* monoclinic Ni2GeSi in P21/m, (010)-oriented surface, 5.1 Å thick: r2SCAN meta-GGA work function 4.6 eV
* monoclinic In8Al2P6SbAs3 in Pm: PET-MAD-S 1.6 (machine-learned potential) longitudinal speed of sound in a polycrystal 4.590 km/s, transverse speed of sound in a polycrystal 2.468 km/s, elastic Debye temperature 276.1 K
* cubic ZnIn3Se3S in Pm-3m: DFT-LDA (remark: doubtful: the cell and its end members may not have kept one structure) energy of mixing from In4Se3S and Zn4Se3S in the Pm-3m structure 4.420 meV/atom
* full-Heusler Co2MnGa, point defect V_Co[0], 32-atom cell, μi = μi(pure element): DFT (PBEsol) formation energy 1.2 eV
* LaAu3, (0001) film, about 7 Å thick: DFT (PBEsol) calculated band gap 0.0 eV
* monoclinic Al4P2AsSb in Cm, (010)-oriented surface, 6.1 Å thick: r2SCAN+rVV10 electron affinity 5.1 eV
* trigonal InB5N6 in P31m: DFT (PBEsol) density 4.949 g/cm³, mean distance to the nearest neighbour 1.614 Å, lattice constant a 4.715 Å, lattice constant c 4.407 Å, mean distance from In to its 4 nearest neighbours 2.048 Å, mean distance from B to its 4 nearest neighbours 1.608 Å
* zircon-type ZrSiO4, (110)-oriented surface, 4.7 Å thick: SevenNet-0 (machine-learned potential) surface energy 1.1 J/m2